First-principles data

| Crystal | Symmetry | System | Method | Remark | Result |
|---|---|---|---|---|---|
| O at an interstitial site in amorphous In-Ga-Zn oxide (In:Ga:Zn = 1:4:1 at. ratio) | - | at a site where it rests at charge 0 as a peroxide ion, with O bonded to In at 2.17 Å, In at 2.23 Å, and O bonded to Ga at 1.93 Å, Ga at 2.02 Å | HSE06 | a learned potential made the glass; not checked against measurements, and a related check on crystals missed; one site in one model | (0/2-) transition level above the valence band 1.76 eV |
| zinc-blende Si0.5Ge0.5 | - | Mn_Si, an ordered alloy, net spin 4 μB at charge -1 and 5 μB at charge -2 | r2SCAN + one-dimensional multiphonon theory with HSE06 coupling | other routes probably dominate; such values missed their lab check badly, and real capture can be far faster | direct non-radiative multiphonon capture cross-section for electrons at 300 K, defect initially in charge state -1 1.1e-18 cm² |
| Mo(CH2CHCH2) adsorbed on Mo(111) | - | - | RPBE//rev-vdW-DF2 | the same calculation in rev-vdW-DF2 missed its lab check | E_form (ref. Mo(s), CH4(g), H2(g)) 2.46 eV |
| a-HfO2 (6.7 OH/nm²) | - | reaction O-H* + MoO2Cl2 → O-MoO2Cl* + HCl at a full inhibitor layer of 3-hexyne (bound by hexyne + H* → C6H11*; 2.5 per nm²), 1.19 nm² cell, gas at 10 Pa | transition-state theory on r2SCAN+rVV10 | not checked against measurements; an unconfirmed saddle; one patch of a glass that a learned potential made; with estimated vibrations | Arrhenius activation energy at 400 °C, relative to the adsorbed state 0.56 eV; log10 of the attempt frequency for reaction from the adsorbed state in s⁻¹ at 400 °C 11.8; log10 of the first-order rate constant for reaction of the adsorbed species, in s⁻¹, at 400 °C 7.6; log10 of the reactive sticking coefficient at 400 °C -6.6 |
| clean Cu(111) + 9.1 F/nm² | - | recoil ejection of CuF from the surface, kick along the outward normal to the group CuF as a whole with ligands that it shared with its neighbours, which has 9 Cu-Cu, 1 Cu-F and 2 F-Cu bonds to the surface and whose Cu lies 1.33 Å below the highest atom, 0.66 nm² cell at 0 K, one trajectory after a recoil of 6.213 eV | r2SCAN molecular dynamics | may be off, as the trajectory didn't conserve energy well | net potential-energy increase ΔEp after 138.24 fs 4.22 eV; net potential-energy increase ΔEp after 172.67 fs 4.26 eV |
| amorphous In-Ga-Zn oxide (In:Ga:Zn = 2:1:1) | - | Ga atom (neighbours O at 1.87, 1.93, 2.02, 2.03, 2.05 and 2.24 Å; nearest metal In at 2.83 Å), defect-free, quenched sample 1 | LAK ΔSCF on r2SCAN geometries | not checked against measurements; a learned potential made the glass | Ga 2p core-level binding energy shift relative to the Ga average in the defect-free film -0.12 eV |
| a-InGaZnO (In:Ga:Zn = 3:2:1) | - | O vacancy (charge +1; the missing O was bonded to 3 In and 1 Ga; nearest metals Ga at 1.5 Å, In at 1.9 Å, In at 2.3 Å, In at 2.9 Å and Ga at 3.7 Å) | HSE06 on r2SCAN geometries | not checked against measurements; a learned potential made the glass; this form is never the stable one in HSE06 | RMS field spread σB of the whole In, Ga and H EPR hyperfine pattern about its center of gravity 95.5 mT; overall ESR hyperfine broadening from In, Ga and H nuclei (standard deviation σ, single dominant nucleus excluded) 37.9 mT; spin participation ratio (as a fraction of a cell of about 170 atoms) 0.051 |
| diamond-structure Si (Fd-3m) in which Bi replaces 1.85% of the atoms (N_Bi = 9.2×10²⁰ cm⁻³) | - | periodic array of neutral dopants, at the undoped r2SCAN lattice, no spin-orbit coupling | HSE06 on r2SCAN geometries | not checked against measurements | free-electron density normalized to the dopant density (n/N_dop) 1; calculated EC − EV of the undoped host 1.149 eV |
| 2H-WSe2 | P63/mmc | Pt on W's site | HSE06 | - | zero-phonon energy for electron capture at a centre of charge 0 0.76 eV; relaxation energy for electron capture in charge state 0 0.06 eV; vertical emission energy for radiative electron capture by the 0 state 0.70 eV; PL FWHM (300 K, electron capture, initial charge 0) 0.13 eV |
| 4H-SiC | P63mc | Rh on C's site, 4H polytype, quasi-cubic (k) C site, charge +1, no free-carrier scattering, 1e20 defects/cm³ | r2SCAN + T-matrix and Boltzmann transport | this method missed its lab check on dopants that give free carriers | average phonon-defect scattering rate at 2 THz due to the mass difference only 0.94 ns⁻¹; average phonon-defect scattering rate at 3 THz due to the mass difference only 6.9 ns⁻¹; average phonon-defect scattering rate at 4 THz due to the mass difference only 43 ns⁻¹; average phonon-defect scattering rate at 6 THz due to the mass difference only 370 ns⁻¹; average phonon-defect scattering rate at 8 THz due to the mass difference only 89 ns⁻¹; average phonon-defect scattering rate at 12 THz due to the mass difference only 74 ns⁻¹ |
| interstitial N in a stack of monoclinic HfO2(010) between TiN(001) electrodes with 7.5 more O per nm² | - | in the electrode's outer plane at interface 1, 9.4×10¹³ per cm² | HSE06 | one site in one model; not checked against measurements | defect formation energy, EF set by the metal electrode, μ from the total energy of the N2 molecule 0.67 eV |
| a-InGaZnO (In:Ga:Zn = 3:1:1) | - | O atom (bonded to 2 In and 1 Zn; 2.70 Å from the defect) at an O vacancy holding two H (charge 0; as two H on metals; the missing O was bonded to 3 In and 1 Ga; nearest metals Ga at 1.8 Å, In at 2.3 Å, In at 2.7 Å, In at 2.7 Å and In at 3.4 Å) | HSE06 on r2SCAN geometries | such values missed their lab check; a learned potential made the glass | ¹⁷O QCC (C_Q) 6.18 MHz |
| gaseous SiF3(SMe) | - | name: trifluoro(methanethiolato)silane | r2SCAN-D4//ωB97X-D3(BJ) | not checked against measurements | vertical ionisation energy (VIE) 10.06 eV; adiabatic ionization energy 9.61 eV; AEA (anion consists of loosely bound fragments) 0.86 eV; vertical detachment energy of the anion (weakly bound fragments) 4.12 eV |
| amorphous InGaZnO4 of low density (5.53 g/cm³) | - | 7 non-hydroxyl O atoms (those within 4 Å of the defect) at interstitial H (charge -1; as a hydroxyl; nearest metals Zn at 2.4 Å, Zn at 2.5 Å, Zn at 2.7 Å, In at 3.2 Å and Ga at 3.3 Å) | r2SCAN | not checked against measurements; a learned potential made the glass; it may ionize in a larger cell; metals trap two of the electrons, and in HSE06 such forms are almost never as stable as charge +1; includes a lasting rearrangement of the glass; without the cell's charged background, about 0.2 eV higher per unit of positive charge | mean initial-state ΔEB(O 1s) relative to the same atoms with no defect -0.22 eV |
| La-doped polar orthorhombic HfO2 (Pca2₁) with La on 6.25% of cation sites and charge-compensating vacancies on 1.56% of O sites | - | (001) film at -3% biaxial strain, one quasi-random Hf30La2O63 cell, single domain, axis 1 the long one and 3 along the polarization as counted from fluorite | PBEsol | not checked against measurements; functionals disagree widely | effective d33 of a film clamped by its substrate, along the film normal -0.64 pm/V |
| indium gallium oxide (amorphous, 1 In per 1 Ga) | - | O atom (bonded to 1 In and 2 Ga; 2.74 Å from the defect) (the higher in coupling of 2 such) at an O vacancy (charge 0; the missing O was bonded to 1 In and 2 Ga; nearest metals Ga at 1.5 Å, Ga at 1.6 Å, In at 2.3 Å, In at 3.5 Å and Ga at 3.6 Å) | HSE06 on r2SCAN geometries | such values missed their lab check; a learned potential made the glass; includes a lasting rearrangement of the glass | ¹⁷O QCC (C_Q) 6.05 MHz |
| substitutional Al impurity at a lattice site 1.8 Å beneath the (100) surface of Rh | - | - | rev-vdW-DF2 | - | height of Al relative to the top atomic plane of the clean surface -1.84 Å; displacement Δr of Al from its nominal lattice site 0.01 Å; shortest Al–Rh distance 2.62 Å; QTAIM charge of Al 2.01 e; max. host atom displacement 0.03 Å |
| Hf2Si | I4/mcm | Si vacancy | r2SCAN | - | point-defect relaxation volume from a 96-site supercell calculation -3.6 Å^3 |
| otherwise H-passivated (110) surface of Si | - | band of the Ge-H stretch of GeH3 bonded to Si (mixed with the Si-H stretch of SiH bonded to three Si; one mode per cell) at the reacting site before the step GeH3* → GeH* + H2(g) (at two bonded surface atoms (Si-GeH3 and Si-H)), 1.3 nm² cell | r2SCAN+rVV10 | - | ν̃_harm 2177 cm-1; Morse-corrected vibrational frequency 2099 cm-1; harmonic wavenumber with deuterium substituted for hydrogen 1560 cm-1 |
| N on O's site in amorphous In-Ga-Zn oxide (In:Ga:Zn = 1:2:1) | - | at an O site originally bonded to Ga at 1.84 Å, Ga at 1.93 Å, In at 2.10 Å, Zn at 2.30 Å, Fermi level at the conduction band minimum, against ½N2 and ½O2 | HSE06 (relaxed in HSE06) | a learned potential made the glass; not checked against measurements, and a related check on crystals missed; one site in one model | E_f (q = +1) 5.18 eV; E_f (q = 0) 4.67 eV; E_f (q = -1) 3.00 eV |
| solid Ti(C5H10NO2)4 (C5H10NO2 has SMILES CCN(CC)C(=O)[O-]) | - | molecular crystal, space group P21/c, 4 formula units per primitive cell, an ordered model of a disordered crystal | rev-vdW-DF2 | - | density 1.326 g/cm³; unique-axis lattice constant 11.629 Å |
| gas-phase reaction MoI3 + SiH4 → MoHI2 + SiH3I | - | - | CCSD(T)//PBE0-D3(BJ) | not checked against measurements; the saddle lies below the separated products; oxidative addition wasn't searched | one-step barrier height in enthalpy at 298 K with respect to the free reactants 48.2 kJ mol⁻¹ |
| SiFCH3 adsorbed on Ni-terminated δ-Ni2Si(100) (axes b < a < c) | - | - | rev-vdW-DF2 | - | Si-F bond length of the adsorbed species 1.63 Å |
| CH3CH2C(O)CHCCC adsorbed on the Ir(211) surface | - | - | RPBE//rev-vdW-DF2 | the same calculation in rev-vdW-DF2 missed its lab check | formation energy E_f with respect to gaseous CH4, H2O and H2 8.81 eV |
| the gas-phase dissociation AlMe2(SH) → AlMe(SH) + CH3 | - | - | B2GP-PLYP-D3(BJ)//ωB97X-D3(BJ) | not checked against measurements | BDE at 0 K 3.43 eV |
| methylated silica glass (SiCOH) with three Si atoms for every two methyl groups (simulation cell Si27C18O45H54) | - | reaction Si-CH3 + H2S → Si-SH + CH4 of one molecule with one Si-CH3 bond, at one 1.84 Å bond picked for a low product, with the attacked Si bonded to 3 O and 1 C, and the leaving C to 3 H and 1 Si at angles of 110°, 111° and 111° to the bond | r2SCAN on r2SCAN+rVV10 geometries | the same calculation in r2SCAN+rVV10 missed its lab check on reaction energies; the glass is a bond-switching model | energy of reaction (referenced to the free gas and pristine glass, with the byproduct desorbed to the gas phase, negative when favorable) -0.69 eV |
| (101) surface of α-cristobalite SiO2 with a single-silanol density of 4.9 nm⁻² | - | surface O atom (bonded to Si, and to Si of the adsorbate; level with the adsorbate-free surface's top heavy atom) beside the adsorbed product of the step O-H* + SiMe3(NEt2) → O-SiMe2(NEt2)* + CH4, coverage 0.61 per nm² | r2SCAN on r2SCAN+rVV10 geometries | the product may have lower forms | initial-state Bader charge of O (no core hole) -1.63 e; Bader charge on O in the core-hole state, including the charge of the hole -0.91 e |
| Ga dangling bond (backed by three N) with Ge in place of the Ga near the interface of SiO2 on the polar faces of GaN | - | 0.7 Å into the GaN from interface 1, the Ga face, (0001), of GaN against SiO2 | HSE06 | one site in one model; shallow levels aren't counted | most stable defect charge state with the Fermi energy at the valence-band maximum of GaN 2 e; stable charge q at the GaN conduction-band edge Fermi level position 0.00 e |
| clean AlAs(110) | - | neutral C atom on As's site, 1.36 nm² cell | rev-vdW-DF2//r2SCAN+rVV10 | r2SCAN+rVV10 missed its lab check; may include the trapping of the dopant's carrier | surface segregation energy referenced to layer 6, negative if favored 0.32 eV; ΔE_seg from layer 6 to layer 2, negative when the atom prefers layer 2 -0.12 eV; segregation energy from the 6th to the 3rd atomic layer, negative if favorable 0.20 eV; energy of the atom in the fourth layer relative to the sixth layer -0.03 eV |
| CH3N(CH3)CHCN(CH3)CH3(ads) → CH3N(CH2)CHCN(CH3)CH3(ads) + H(ads) on the Co(0001) surface | - | - | harmonic transition-state theory on rev-vdW-DF2 | this method missed its lab check on barriers | base-10 logarithm of the forward reaction rate constant in s⁻¹ at 200 °C 5.2; base-10 logarithm of the forward reaction rate constant in s⁻¹ at 300 °C 6.6; base-10 logarithm of the forward reaction rate constant in s⁻¹ at 400 °C 7.6; log10 of the reverse rate constant in s⁻¹ at 300 °C, per site at unit coverages 4.0 |
| the gas-phase dissociation IrOF⁺ → IrF⁺ + O | - | - | ωB97M-V//ωB97X-D3(BJ) | not checked against measurements; unsure, as CCSD(T) disagrees; includes a large, rough spin-orbit shift | ΔE of dissociation at 0 K 4.27 eV |
| an isolated pair of neutral N and Tc atoms | - | lowest electronic state found | scalar-relativistic r2SCAN | - | E_HOMO at R = 1 Å -3.64 eV; E_HOMO at R = 1.1 Å -3.91 eV; E_HOMO at R = 1.2 Å -4.20 eV; E_HOMO at R = 1.3 Å -4.46 eV; E_HOMO at R = 1.4 Å -4.54 eV |